Calculated properties

formula	case	functional	remark	result
bare Ta(110) surface	surface Ta atom (bonded to H and 10 Ta; level with the adsorbate-free surface's top heavy atom; one of 2 alike) beside the adsorbed product of the step BH3 → BH2* + H*, coverage 0.81 × 10¹⁴ cm⁻²	r2SCAN ΔSCF on r2SCAN+rVV10 geometries	its lab check passed, but had no case like this; the product may have lower forms	Ta 4f7/2 BE (vs. EF, one-point calibration to experiment) 21.89 eV; Ta 4f7/2 core-level shift with respect to the substrate line 0.33 eV; initial-state component of the Ta 4f7/2 binding energy shift with respect to the substrate line 0.41 eV; final-state contribution to the Ta 4f7/2 core-level shift relative to the substrate peak -0.08 eV
In-Ga-O in the amorphous phase (In:Ga at. ratio 2:1)	O atom (neighbours Ga at 1.99 Å (which has 5 O), In at 2.09 Å (4 O), In at 2.15 Å (5 O), In at 2.65 Å (6 O)), defect-free cell from quench 4, reconstructed into a lower-energy geometry, 1 eV spectral smearing, energy scale anchored to the experimental peak of ZnO	r2SCAN with a full core hole	not checked against measurements; a learned potential made the glass	oxygen K-edge photoabsorption cross section at peak 1 of 2 0.70 Mb; O K-edge absorption cross section at the 2nd of 2 peaks 0.82 Mb
the gas-phase dissociative ionization e⁻ + WO2(NEt2)2 → WO(NEt2)2⁺ + O + 2 e⁻	-	ωB97M-V//ωB97X-D3(BJ)	not checked against measurements	thermodynamic energy threshold E_thr at 0 K 13.27 eV
F-covered AlN(0001) (3 F per 4 topmost Al)	surface Al atom (bonded to 3 N; 1.8 Å below the adsorbate-free surface's top heavy atom) beside intact adsorbed EtSH, coverage 1.00 × 10¹⁴ cm⁻²	PBEsol ΔSCF on r2SCAN+rVV10 geometries	its lab check passed, but had no case like this; the slab has an unscreened polarization field; the slab's own field lowers the top's lines by roughly 0.55 eV against the substrate's; its calibration, in a metal, may not carry over; a bond of the surface opens	Al 2p3/2 core ionization energy (relative to the vacuum level of the surface with no adsorbate, calibrated using one experimental peak) 80.57 eV